Computed values

Crystal, Case, Method, Remark, Result, expt.
ZrBi/Si (001) Schottky junction, -, r2SCAN with HSE06 band edges, this method failed its lab check, electron barrier 0.26 eV; hole barrier 0.86 eV, -
Nb (110)/BaAgP (11-20) interface, -, r2SCAN+rVV10 with HSE06 band edges, this method failed a lab check: a barrier's change between two metals on one substrate, electron barrier 0.13 eV; hole barrier 0.60 eV, -
Si2N2O (010) covered by W (110), -, r2SCAN+rVV10 with HSE06 band edges, -, electron barrier 3.89 eV, -
monolayer WSSe (Se side down) on Pd(111), -, r2SCAN+rVV10 with HSE06 band edges, "this method failed a lab check: a barrier's change between two contacts, against spectra", electron barrier 1.266 eV; hole barrier 0.664 eV, -
TaB/InAlAs2 (110) Schottky junction, -, r2SCAN with HSE06 band edges, this method failed its lab check, electron barrier 0.43 eV; hole barrier 0.93 eV, -
Ni2Si (001)/cubic ZrO2 (110) interface, -, r2SCAN+rVV10 with HSE06 band edges, this method failed a lab check: a barrier's change between two metals on one substrate, electron barrier 1.13 eV; hole barrier 3.87 eV, -
ThO2 (111) covered by Rh (001), -, r2SCAN+rVV10 with HSE06 band edges, -, electron barrier 2.91 eV, -
P213 PtAl(100) on I-43d Sc4C3(100), -, r2SCAN+rVV10 with HSE06 band edges, this method failed a lab check: a barrier's change between two metals on one substrate, electron barrier 0.61 eV; hole barrier 0.36 eV, -
Ga (001)/Ca3Ti2O7 (100) interface, -, r2SCAN+rVV10 with HSE06 band edges, this method failed a lab check: a barrier's change between two metals on one substrate, electron barrier 0.43 eV; hole barrier 3.61 eV, -
BaO-terminated BaTiO3 (001) covered by Pd (111), -, r2SCAN+rVV10 with HSE06 band edges, -, electron barrier 2.27 eV, -
"Y5Si3 on Si(111), with segregated Ge", -, r2SCAN with HSE06 band edges, this method failed its lab check, electron barrier 0.30 eV; hole barrier 0.82 eV, -
Nb2O5 (111) covered by CuPd (110), -, r2SCAN+rVV10 with HSE06 band edges, -, electron barrier 0.72 eV, -
Cu (111)/Sr3GaN3 (0001) interface, -, r2SCAN+rVV10 with HSE06 band edges, this method failed a lab check: a barrier's change between two metals on one substrate, electron barrier -0.25 eV; hole barrier 1.67 eV, -
4H-SiC with a Si0.7Lu0.3O1.85 overlayer, -, r2SCAN with hybrid band edges, a learned potential made the glass; this method failed a lab check: barrier for electrons, electron barrier 1.773 eV, -
Sc2Si2O7 (110) covered by Rh (001), -, r2SCAN+rVV10 with HSE06 band edges, -, electron barrier 2.36 eV, -
In/diamond (110) Schottky junction, -, r2SCAN with HSE06 band edges, this method failed its lab check, electron barrier 4.00 eV; hole barrier 1.29 eV, "In on C (diamond): Schottky barrier for holes 0.81 eV ((001) face, hydrogen-terminated surface, I-V)"
"ReSi/Si (001) Schottky junction, with Ti segregation", -, r2SCAN with HSE06 band edges, this method failed its lab check, electron barrier 0.67 eV; hole barrier 0.45 eV, -
TiNi/InGaAs2 (001) Schottky junction, -, r2SCAN with HSE06 band edges, this method failed its lab check, electron barrier -0.15 eV; hole barrier 0.67 eV, -
Zn/CdS (000-1) Schottky junction, -, r2SCAN with HSE06 band edges, this method failed a lab check: a barrier's change between two contacts on one III–V crystal; this method failed a lab check: a barrier's change between two nitrides or other such compounds on Si or Ge, electron barrier -0.17 eV; hole barrier 2.33 eV, -
monolayer GaTe on Co(0001), -, r2SCAN+rVV10 with HSE06 band edges, "this method failed a lab check: a barrier's change between two contacts, against spectra", electron barrier 0.573 eV; hole barrier 1.549 eV, -
Au(001) contact on GaAs(001) with Ga replaced by Si at the interface, 1.56×10¹⁴ per cm², r2SCAN meta-GGA, a lone dopant may differ; an idealized interface; this method failed its lab check on Si and Ge, electron barrier 0.46 eV; hole barrier 0.50 eV, -
BaWO4 (101) covered by Ir (001), -, r2SCAN+rVV10 with HSE06 band edges, -, electron barrier 2.88 eV, -
WRh3/GaN (0001) Schottky junction, -, r2SCAN with HSE06 band edges, this method failed its lab check, electron barrier 1.60 eV; hole barrier 1.55 eV, -
Zr9S2 (101)/trigonal GeO2 (10-10) interface, -, r2SCAN+rVV10 with HSE06 band edges, this method failed a lab check: a barrier's change between two metals on one substrate, electron barrier 0.39 eV; hole barrier 5.04 eV, -